DFT results

Crystal	System	Theory	Remark	Overall energy change of reaction from isolated reactants to isolated products [eV]	Reaction energy for desorption of the gaseous product [eV]
amorphous HfO2 film surface with an areal OH density of 6.7/nm²	reaction O-H* + MoCp2H2 → O-MoH2(C5H5)* + CpH (MoCp2H2 = bis(cyclopentadienyl)dihydridomolybdenum), 1.19 nm² supercell	ωB97M-V//r²SCAN+rVV10	not checked against measurements; its electronic state is in doubt; one patch of a glass that a learned potential made	1.57	1.16